DFT results

| Crystal | Space group | System | Theory | Atomic volume [Å³/atom] |
|---|---|---|---|---|
| RuCo₃Ag | R3m | under an applied pressure of 2 GPa | r²SCAN | 12.8 |